In6GaAs2Sb5 in Cm, neutral As vacancy (next to 3 Ga and 1 In), 42-atom cell, from the pure elements | LDA (remark: doubtful: it includes the strain energy of another functional's geometry) | formation energy E_f: 2.10 eV
Ga3AlN4 in I-42m, neutral Ga vacancy (site 2 of 2), 32-atom cell, from the pure elements | PBEsol | formation energy E_f: 7.23 eV
Mg5RhCu4 in P4/mmm, neutral magnesium-on-copper antisite (Mg_Cu) (14-fold site), 40-site supercell, all Δμ = 0 relative to the elemental phases | vdW-DF2 (remark: doubtful: it includes the strain energy of another functional's geometry) | formation energy E_f: 0.92 eV
LaPdGa in P-6m2, neutral interstitial palladium (Pd_i), 36-site supercell, all Δμ = 0 relative to the elemental phases | HSE06 (remark: doubtful: it includes the strain energy of another functional's geometry) | formation energy E_f: -0.16 eV
BaSn4Sb2 in R-3m, neutral vacant tin site (Va_Sn) (4-fold site), 28-site supercell, all Δμ = 0 relative to the elemental phases | HSE06 (remark: doubtful: it includes the strain energy of another functional's geometry) | formation energy E_f: -0.62 eV
ordered Hg0.25Zn0.75Se0.75Te0.25 in P3m1, neutral interstitial oxygen atom (O_i), 32-site supercell, all Δμ = 0 relative to the elemental phases | LDA (remark: doubtful: it includes the strain energy of another functional's geometry) | formation energy E_f: -0.44 eV
TiSi3O8 in C2, neutral interstitial silicon (Si_i), 24-site supercell, all Δμ = 0 relative to the elemental phases | PBEsol | formation energy E_f: 3.15 eV
MgCd2Sn2Se5 in Cm, neutral Sn vacancy (site 2 of 2), 30-atom cell, from the pure elements | SevenNet-0 (machine-learned potential) | formation energy E_f: 0.58 eV
ordered Hf1.5Zr0.5CN in C2/m, neutral vacant hafnium site (Va_Hf) (next to 2 C and 4 N), 32-site supercell, all Δμ = 0 relative to the elemental phases | r2SCAN+D3(BJ) (remark: doubtful: it includes the strain energy of another functional's geometry) | formation energy E_f: 4.58 eV
AsP3 in R3, neutral interstitial hydrogen atom (H_i), supercell of 36 atoms, under arsenic-rich conditions | r2SCAN | formation energy E_f: 1.00 eV
K3Ir2O6 in R-3, neutral vacant iridium site (Va_Ir) (site 1 of 3), 44-site supercell, all Δμ = 0 relative to the elemental phases | HSE06 (remark: doubtful: it includes the strain energy of another functional's geometry) | formation energy E_f: 1.12 eV
SrCaGaSi in Amm2, neutral vacant strontium site (Va_Sr), 28-site supercell, all Δμ = 0 relative to the elemental phases | HSE06 (remark: doubtful: it includes the strain energy of another functional's geometry) | formation energy E_f: 2.79 eV